We ran r²SCAN+rVV10 on Zn/Mo co-doped tetragonal ZrO2 (P42/nmc) with 6.25% Zn and 6.25% Mo on the cation sites (fully relaxed, single Zr28Zn2Mo2O64 SQS) (remark: the tetragonal cell is distorted, and is tetragonal only on average) and found that its ECN of Zn is 4.6, its mean bond length around Zn is 2.059 Å, its ECN of Zr is 6.6, its mean bond length around Zr is 2.146 Å, its ECN of Mo is 4.1 and its mean bond length around Mo is 1.811 Å.
We ran r²SCAN+rVV10 on zb-ZnS:Ca with Ca on 4.17% of cation sites (fully relaxed, single Zn46Ca2S48 SQS) and found that its ECN of Zn is 4.0, its mean bond length around Zn is 2.330 Å, its ECN of Ca is 4.0, its mean bond length around Ca is 2.627 Å, its ECN of S is 3.9 and its mean bond length around S is 2.335 Å.
We ran r²SCAN+rVV10 on lithium and yttrium co-doped ZnO, hexagonal BN-like polymorph with planarity enforced, 4.17% and 4.17% of cation sites respectively (fully relaxed, single Zn44Li2Y2O48 SQS) and found that its ECN of Zn is 4.3, its mean bond length around Zn is 2.022 Å, its ECN of Li is 4.1, its mean bond length around Li is 2.045 Å, its ECN of Y is 4.8 and its mean bond length around Y is 2.169 Å.
When a NaCl-type MgO–ZnO superlattice with (111) orientation (sublayers of 1 and 1 cation planes, respectively, stress-free R-3m structure) is calculated with r²SCAN+rVV10 (remark: not checked against measurements), the ECoN(Zn) is 6, the greatest distance of any Zn atom from its ideal site is 0.00 Å and the greatest distance of any O atom from its ideal site is 0.04 Å.